At the PET-MAD-S 1.6 (machine-learned potential) level, the (100) surface of zinc monoxide (ZnO) (P4$_{2}$/mnm, #136) (5.5 Å film) shows a surface energy of 0.70 J/m².

At the GGA-PBEsol level, a (0001)-oriented rh-diindium trioxide surface (4.8 Å film) shows an electron affinity of 4.44 eV. Measurements on In2O3 (Ia-3) find an electron affinity of 4.45 eV.